SnGeO₄ (C2)
functional: GGA-PBE
heat of formation: -1.43 eV/atom

willemite-II Si3N4 (I-43d), Al substituting for Si, 16.7% Al
functional: WC
total spin magnetic moment of the cell: 1 Bohr magnetons
maximum site-projected spin moment: 0.161 Bohr magnetons